Calculated properties

surface reaction N2(ads) → 2 N(ads) on N-precovered tetragonal MoSi2(112) (Si termination, 9.7 N/nm²), simulation cell of 1.24 nm² in the surface plane
functional: r2SCAN+rVV10//rev-vdW-DF2
remark: the same calculation in rev-vdW-DF2 missed its lab check on clean surfaces' barriers; the layer has a lower arrangement that the search missed; the surface itself rearranges; may include a further rebuilding of the surface
energy of the transition state relative to the gas-phase reactant: 0.41 eV
energy of the transition state less that on the clean surface, both relative to the gas: -0.53 eV

elementary step Si2H6_ad → 2 SiH3_ad on Mo(110) with an O precoverage of 10.7 × 10¹⁴ atoms/cm², simulation cell of 1.12 nm² in the surface plane
functional: optB88-vdW//rev-vdW-DF2
remark: the same calculation in rev-vdW-DF2 missed its lab check on clean surfaces' barriers; the layer has a lower arrangement that the search missed; the layer rearranges into a higher form than its reference, and a lower one may exist
energy of the transition state relative to the gas-phase reactant: -0.34 eV

the reaction cyclo[CH(SiI3)CHCHCHCH]* → (Cp)* + SiI3* on Sc/Si-terminated ScSi(010) (axes c < a < b)
functional: RPBE//rev-vdW-DF2
remark: it probably has a faster way to split; only an estimate, as no saddle converged; a reactant or product has no intact minimum
energy of the transition state relative to the gas-phase reactant: -0.21 eV

RhCl(CO)2(a) → RhCl(CO)(a) + CO(a) on chlorine-precovered rhodium (111) at 6.0 Cl nm⁻², simulation cell of 1.01 nm² in the surface plane
functional: RPBE//rev-vdW-DF2
remark: any barrier to entering the layer is left out
energy of the transition state relative to the gas-phase reactant: 0.05 eV

reaction Al(C2H5)3* → Al(C2H5)2* + C2H5* on Al-terminated θ-CuAl2(001) precovered with 2.2 dmap per nm², 1.83 nm² cell, dmap: 1-dimethylamino-2-propoxide
functional: optB88-vdW//rev-vdW-DF2
remark: the same calculation in rev-vdW-DF2 missed its lab check on clean surfaces' barriers; the layer rearranges into a higher form than its reference, and a lower one may exist
energy of the transition state relative to the gas-phase reactant: -0.37 eV

AlHI2* → AlI2* + H* on Al/Co-terminated CoAl(110)
functional: r2SCAN+rVV10//rev-vdW-DF2
remark: the same calculation in rev-vdW-DF2 missed its lab check; only an estimate, as no saddle converged; the slab's lower magnetic state isn't used
energy of the transition state relative to the gas-phase reactant: -3.42 eV

SiBr3I* → SiBr2I* + Br* on the Si-terminated tetragonal WSi2(112) surface
functional: RPBE//rev-vdW-DF2
remark: the barrier may be far too high, as the path may not begin at the reactant's lowest pose; the saddle is mainly another motion than the bond's breaking
energy of the transition state relative to the gas-phase reactant: 0.58 eV

dissociation of adsorbed CH3CH2OH into adsorbed CH3CH2O and H on Ru(0001) at an EtCp precoverage of 1.9 nm⁻², simulation cell of 1.59 nm² in the surface plane
functional: rev-vdW-DF2
remark: this method missed its lab check on clean surfaces' barriers; any barrier to entering the layer is left out
energy of the transition state relative to the gas-phase reactant: -0.06 eV

AlH(CH3)F* → AlH(CH3)* + F* on Al/Ir-terminated IrAl(110)
functional: optB88-vdW//rev-vdW-DF2
remark: the same calculation in rev-vdW-DF2 missed its lab check; the saddle has no imaginary mode on a rigid slab
energy of the transition state relative to the gas-phase reactant: -1.98 eV

elementary step Si3H8* + * → SiH3SiH2SiH2* + H* on CoSi2(111) with Si termination
functional: RPBE//rev-vdW-DF2
remark: the saddle is mainly another motion than the bond's breaking
energy of the transition state relative to the gas-phase reactant: 0.66 eV

elementary step CH3NH2* + * → CH3* + NH2* on Al-terminated RuAl(100)
functional: RPBE//rev-vdW-DF2
energy of the transition state relative to the gas-phase reactant: 1.19 eV

dissociation of adsorbed SiClF3 into adsorbed SiF3 and an adsorbed Cl atom on Si-terminated PtSi(011) (axes b < a < c)
functional: RPBE//rev-vdW-DF2
energy of the transition state relative to the gas-phase reactant: 0.93 eV

SiCl3OC(CH3)(CHC(CH3)(O))* → acac* + SiCl3* on the Si-terminated IrSi(011) surface (b < a < c), acac: acetylacetonate
functional: r2SCAN+rVV10//rev-vdW-DF2
remark: the same calculation in rev-vdW-DF2 missed its lab check
energy of the transition state relative to the gas-phase reactant: -0.76 eV

SiClF3* → SiF3* + Cl* on Co/Si-terminated CoSi(100)
functional: RPBE//rev-vdW-DF2
remark: DFT didn't follow the whole path
energy of the transition state relative to the gas-phase reactant: 0.77 eV

reaction Ni(acac)2* → Ni(CH3C(O)CC(CH3)O)(acac)* + H* on Al/Ni-terminated NiAl(110) precovered with 1.2 acac per nm², 1.64 nm² cell, acac: acetylacetonate
functional: r2SCAN+rVV10//rev-vdW-DF2
remark: the same calculation in rev-vdW-DF2 missed its lab check on clean surfaces' barriers; any barrier to entering the layer is left out
energy of the transition state relative to the gas-phase reactant: -0.33 eV

formation of surface-bound Al(CH3CH(CH2)CH3)I and CH3CH(CH2)CH3 species from adsorbed Al(CH3CH(CH2)CH3)2I on the (111) face of Al3Sc terminated by aluminum and scandium
functional: RPBE//rev-vdW-DF2
energy of the transition state relative to the gas-phase reactant: 0.45 eV